Simulation summary

[r2SCAN-D4//ωB97X-D3(BJ)] gas-phase DEA reaction NbF3Cl2 + e⁻ → NbF3Cl + Cl⁻ (remark: not checked against measurements): thermodynamic threshold (T = 0 K) = 0.14 eV
[r2SCAN ΔSCF] amorphous InGaZnO4 of low density (4.75 g/cm³), O atom (neighbours In at 2.04 Å (which has 5 O), In at 2.06 Å (4 O), In at 2.14 Å (4 O); 2.99 Å from the defect) at interstitial H (charge -1; as H on metal; nearest metals In at 1.7 Å, In at 3.0 Å, Ga at 3.2 Å, In at 3.3 Å and Zn at 3.6 Å) (remark: not checked against measurements; a learned potential made the glass; usually not the lowest form at this charge; without the cell's charged background, about 0.2 eV higher per unit of positive charge): O 1s chemical shift in binding energy, referenced to the average of all O sites in the defect-free film = -0.62 eV
[rev-vdW-DF2] supported Ru_3 cluster on bare GaN(10-10), most favorable adsorption geometry found, cluster unreacted with the surface (remark: the same calculation in r2SCAN+rVV10 missed its lab check; the flat form isn't level): −E_form per atom of the adsorbed cluster, relative to isolated adatoms (positive = stable) = 1.15 eV, dissociation energy for loss of one atom as an isolated adatom = 0.97 eV, excess energy per atom relative to the bulk metal = 2.70 eV, E_b/n relative to isolated gas-phase atoms (positive = bound) = 4.46 eV
[RPBE on rescaled rev-vdW-DF2 geometries] substitutional Al at the Mo site 1.7 Å below the Si-terminated (10-11) surface of hexagonal MoSi2, relaxed Al position: off-site (remark: the same calculation in rev-vdW-DF2 missed its lab check on pure metals): E_sub (Al replacing Mo, solid Al and Mo as references) = 1.72 eV, solute segregation energy (zero at the corresponding site 4.6 Å deep, negative where this site is more stable) = -1.15 eV
[r2SCAN+rVV10] Zn-Ge co-doped wurtzite AlN with 8.33% Zn and 8.33% Ge on the cation sites, fully relaxed, single Al40Zn4Ge4N48 SQS, single domain (remark: this method missed its lab check): piezoelectric charge constant d33 = 4.8 pm/V, piezoelectric charge constant d31 = -2.0 pm/V, piezoelectric charge constant d15 = -2.9 pm/V, substrate-clamped piezoelectric response d33,f along c = 3.64 pm/V
[r2SCAN meta-GGA] ScAl3 in No. 221, freestanding 1.18-nm-thick (111)-oriented thin film, thickness: 5 atomic layers, adsorbate: N (ordered, top side only), coverage: 3.5 atoms/nm² (remark: this method missed its lab check on elements' work functions): (Φ_top + Φ_bottom)/2 = 4.58 eV
[r2SCAN meta-GGA] amorphous In-Ga-Zn oxide (In:Ga:Zn = 2:1:1), O atom (bonded to 1 In and 3 Zn; 3.19 Å from the defect) at an O vacancy (charge 0; the missing O was bonded to 1 In, 1 Ga and 2 Zn; nearest metals In at 1.5 Å, Ga at 1.8 Å, Zn at 1.8 Å, Zn at 2.8 Å and Ga at 3.7 Å) (remark: not checked against measurements; a learned potential made the glass; with the core hole its sign may differ): O 1s XPS binding energy shift (initial-state approximation) referenced to the mean of all O sites in the defect-free film = -0.10 eV, ΔE_B(O 1s, initial state) with respect to the same site in the defect-free cell = -0.01 eV
[ωB97M-V//ωB97X-D3(BJ)] gas-phase dissociation WO(OMe)2⁺ → WO(OMe)⁺ + OCH3 (remark: not checked against measurements; a ground state's spin is unsure): ΔE of dissociation at 0 K = 5.33 eV
[HSE06-D3//r2SCAN+rVV10] acetylacetone (enol) adsorbed on hydroxylated bixbyite In2O3(111), with 3.4 bridging OH per nm², coverage 0.56 per nm², reacted: split into C5H7O2 (on In) and H (on O), 1 O-H bond opened (remark: not checked against measurements; other products may be lower): E_ads for reactive adsorption from the gas phase (negative if exothermic) = -1.82 eV
[DFT (PBEsol)] (111) SrTiO3/SrZrO3 perovskite SL, 2 and 2 cation planes in turn, stress-free, space group Pc, pseudocubic axes a ≤ b ≤ c (remark: not checked against measurements): unit cell parameter a = 3.986 Å, lattice parameter b = 3.997 Å, lattice parameter c = 3.997 Å, V_cell/Z = 63.68 Å3, average cation–anion–cation bond angle between linked octahedra = 161.6 deg, maximum deviation of the cell angles from 90° = 0.2 deg
[ωB97M-V//ωB97X-D3(BJ)] gas-phase dissociative ionization e⁻ + ZnMe(OCH2CF3) → Zn(OCH2CF3) + CH3⁺ + 2 e⁻ (remark: not checked against measurements): thermodynamic threshold (T = 0 K) = 13.01 eV
[r2SCAN+rVV10] Ge(100)-(2×1), with one H on each dimer atom, reaction Ge-H* + Ge2H6 → Ge-GeH2(GeH3)* + H2, 1.28 nm² cell (remark: not checked against measurements): E(adsorbed products) − E(separated reactants) = -0.63 eV, ΔE_rxn (separated reactants → separated products) = -0.61 eV, byproduct desorption energy, E_des = 0.02 eV
[r2SCAN-D4//ωB97X-D3(BJ)] the product complex of the gas-phase protolysis TiCl4 + N2H4 → Ti(NH2NH)Cl3 + HCl, singlet (remark: not checked against measurements): H − H(separated reactants) at 298 K = -14.5 kJ mol⁻¹
[LAK on r2SCAN geometries] amorphous InGaZnO_x (In/Ga/Zn molar ratio 1/4/1), O atom (bonded to 3 Ga; to 1 In and 3 Ga without the defect; 2.81 Å from the defect) at an O vacancy holding one H (charge -1; as H on metal; the missing O was bonded to 1 In and 2 Ga; nearest metals Ga at 1.7 Å, In at 1.8 Å, Ga at 2.3 Å, Ga at 3.2 Å and Ga at 3.3 Å) (remark: such values missed their lab check; a learned potential made the glass; metals trap two of the electrons, and in HSE06 such forms are almost never as stable as charge +1; the sign means little, as η is near 1): electric quadrupole coupling constant C_Q of the O-17 nucleus = -2.83 MHz
[scalar-relativistic ωB97M-V] an isolated pair of neutral W and Pb atoms, lowest electronic state found, head-on collision, by centre-of-mass energy (remark: not checked against measurements; lacks spin-orbit coupling, which matters here): distance of closest approach r_0 at E = 1 eV = 2.143 Å, distance of closest approach r_0 at E = 3 eV = 2.031 Å, distance of closest approach r_0 at E = 10 eV = 1.828 Å, distance of closest approach r_0 at E = 30 eV = 1.584 Å, distance of closest approach r_0 at E = 100 eV = 1.294 Å
[r2SCAN meta-GGA] polar orthorhombic HfO2 (space group 29) with cation-site Sr at 3.12% and compensating O vacancies on 1.56% of the O sublattice, Hf31SrO63 SQS (one configuration), (111) film, in-plane strain +1% biaxial, single domain, long axis labelled 1, polarization axis labelled 3 with its sense taken from the fluorite parent (remark: not checked against measurements): effective d33 of a film clamped by its substrate, along the film normal = -2.17 pm/V
[DFT (PBEsol)] a single Fe adatom on Ag(111) (remark: the same calculation in r2SCAN+rVV10 missed its lab check on metal adatoms): atomic adsorption energy with respect to the isolated atom (negative means binding) = -2.692 eV
[PBEsol ΔSCF on r2SCAN+rVV10 geometries] amorphous SiO2 with 4.1 Si-CH3 per nm², C atom (in a molecule with no bond to the surface; bonded to 2 C and Si) of intact adsorbed SiPh(OMe)3, coverage 0.69 per nm² (remark: not checked against measurements; one small patch, and a learned potential made the glass): core-level C 1s binding-energy shift (relative to C bonded to 2 C and Si in gaseous SiPh(OMe)3) = -0.94 eV
[r2SCAN+rVV10] one Re atom on free-standing monolayer 1H-MoS2 with a vacancy of one Mo and three of its S neighbours (cut from the upper face), where it lands from above: Bader partial charge of rhenium = 0.45 e, Hirshfeld moment on Re = 0.68 μ_B, total magnetization = 1 μ_B, shortest rhenium–sulfur distance = 2.30 Å, shortest rhenium–molybdenum distance = 2.92 Å
[r2SCAN meta-GGA] Ga2O3 in the amorphous state, O atom (bonded to 4 Ga; 2.24 Å from the defect) at an O vacancy holding one H (charge +1; as H on metal; the missing O was bonded to 3 Ga; nearest metals Ga at 1.8 Å, Ga at 1.9 Å, Ga at 2.4 Å, Ga at 3.3 Å and Ga at 3.6 Å) (remark: such values missed their lab check; a learned potential made the glass): electric quadrupole coupling constant C_Q of the O-17 nucleus = 2.54 MHz, EFG asymmetry parameter η = 0.49
[HSE06 (relaxed in HSE06)] nitrogen incorporated in place of oxygen in an amorphous In-Ga-O network (In-to-Ga ratio of 1 to 5), at an O site with original bond lengths of 1.82 and 1.85 Å (Ga–O) and 2.13 Å (In–O) (remark: a learned potential made the glass; not checked against measurements, and a related check on crystals missed; one site in one model): trap depth E_c − E_t (1+/0) = 1.58 eV, trap depth E_c − E_t (0/1-) = 1.10 eV, trap level E_t − E_v (1+/1-) = 1.74 eV, trap level E_t − E_v (1+/0) = 1.50 eV, trap level E_t − E_v (0/1-) = 1.98 eV
[TASK on r2SCAN+rVV10 geometries] a shorted capacitor of wurtzite Al0.67Sc0.33N (0001) between Ir(111) electrodes, 8 cation planes thick, ordered alloy with zigzag chains of the rarer cation, fcc Ir strained to fit the film, abrupt single-domain model (remark: not checked against measurements): internal electric field along the film normal (positive along the polarization) = 2.6 MV/cm
[r2SCAN on HSE06 geometries] HfO2 in Pca21, interstitial H next to interstitial H, charge +1, spin 1/2, about C1 symmetry, nucleus: Hf with 7 O at 2.03 to 2.27 Å, 4.65 Å from the atom with the most spin (remark: this charge is never the stable one; the electron may be partly the host's own): site spin magnetisation (Voronoi-cell integration) = 0.009 electrons
[binary-encounter-Bethe (BEB) theory on Hartree-Fock orbitals with an ωB97M-V threshold] gaseous C2F5, name: pentafluoroethyl radical (remark: not checked against measurements): total electron ionization cross section at 100 eV = 7.19 Å², total electron ionization cross section at 200 eV = 6.90 Å², total electron ionization cross section at 500 eV = 4.71 Å², total electron ionization cross section at 1000 eV = 3.04 Å²